Calculated properties

Task: estimate the DFT-PBEsol result for Cu3Pt3Ti2 (No. 155).
Answer: lowest optical phonon at the zone centre (negative if imaginary) 55.16 cm⁻¹

Task: estimate the DFT-r2SCAN result for the Ni3Fe2Mn(110) surface (No. 38) (6.1 Å thick film).
Answer: magnetic moment 2.05 μB per atom

Task: estimate the DFT-PBEsol result for TaNb2Mn3 (P4/mmm).
Answer: lowest optical phonon at the zone centre (negative if imaginary) 87.50 cm⁻¹

Q: What does DFT (LDA) give for the Al8In(001) surface (No. 139) (4.0 Å thick film) (remark: doubtful)?
A: The density of states within about 0.2 eV of the Fermi level is 0.506 states/eV per atom.

Task: estimate the DFT-r2SCAN result for Au-site Cu (Cu_Au) in Au2Ca2Ba (No. 139) (site fraction 1/10).
Answer: substitution energy 1.75 eV

Task: estimate the r²SCAN+SOC result for a neutral Cu-on-Zn antisite (site 1 of 2) in AgCuZn2 (I-4m2) (36-atom cell).
Answer: density of states within about 0.4 eV of the Fermi level 0.235 states/eV per atom

Task: estimate the DFT-PBEsol result for Si-site Re (Re_Si) in CaF2-type CoSi2 (site fraction 1/16).
Answer: density of states within about 0.4 eV of the Fermi level 0.318 states/eV per atom

Task: estimate the PBEsol+DMFT result for Fe3Si (Fm-3m).
Answer: largest lasting moment of a d shell in the paramagnet 2.361 μB and largest instantaneous moment of a d shell 2.620 μB

Q: What does DFT-HSE06 give for Te-site Se (Se_Te) in PdTe (No. 166) (site fraction 1/14) (remark: doubtful: it includes the strain energy of another functional's geometry)?
A: The substitution energy is 0.30 eV.

Task: estimate the HSE12s+SOC result for HfCu2S3 (No. 11).
Answer: calculated smallest direct gap 1.670 eV

Q: What does PET-OMat-S (machine-learned potential) give for LaScZnIn (P42/mmc)?
A: The bulk modulus is 51 GPa.

Q: What does r²SCAN+SOC give for GaCu2Hf2 (No. 127) (remark: doubtful: it includes the strain energy of another functional's geometry)?
A: The formation energy is -0.31 eV per atom.

Q: What does optB88-vdW give for Zr2Sc2O7 (No. 12) (remark: without LO-TO splitting)?
A: The highest zone-center phonon is 886 cm⁻¹.

Task: estimate the DFT-r2SCAN result for P-site C (C_P) in Cd2RbCsP2 (No. 164) (site fraction 1/8).
Answer: lattice constant a 4.351 Å, lattice constant c 11.22 Å, mean distance from the doped site to its 3 nearest neighbours 2.213 Å and change in volume per atom -2.396 %

Task: estimate the DFT-HSE06 result for the SnAuSc(10-10) surface (No. 186) (3.9 Å thick film).
Answer: density of states within about 0.2 eV of the Fermi level 0.539 states/eV per atom

Q: What does DFT-PBEsol give for a thin film exposing the (10-10) face of AlYMg (approximately 9 Å thick, with Sc on the outermost Y sites)?
A: The work function is 3.87 eV.

Q: What does SevenNet-l3i5 (machine-learned potential) give for Al2MgB6 (No. 191) (remark: without LO-TO splitting)?
A: The highest zone-center phonon is 947 cm⁻¹.

Q: What does DFT (LDA) give for a neutral Nb monovacancy (V_Nb) in Nb2PdS6 (No. 12) (pure-element reservoirs, 27-atom supercell) (remark: doubtful: it includes the strain energy of another functional's geometry)?
A: The formation energy is 6.35 eV.

Task: estimate the MS0 result for YHBrI (No. 160).
Answer: calculated widest gap near the Fermi level 3.646 eV and calculated gap between filled and empty levels 3.646 eV

Task: estimate the DFT-r2SCAN result for the (10-10) surface of MgCu3Ga2 (P63/mmc) (10.8 Å film).
Answer: density of states within about 0.2 eV of the Fermi level 0.291 states/eV per atom

Q: What does DFT-PBEsol give for neutral interstitial Bi (Bi_i) in BiSr2F2 (No. 139) (pure-element reservoirs, 25-atom supercell)?
A: The formation energy is 2.30 eV.

Q: What does DFT-r2SCAN give for the Cr8W(110) surface (No. 139) (12.1 Å thick film)?
A: The calculated band gap is 0.00 eV.

Q: What does DFT-PBEsol give for H substituting for O (4-fold site) in PbO2 (Pnma) (1 in 16)?
A: The substitution energy is 1.74 eV.

Task: estimate the r²SCAN+D3(BJ) result for a two-dimensional structure of Ge3AsP2 (No. 12) (1 monolayer).
Answer: calculated smallest direct gap 2.081 eV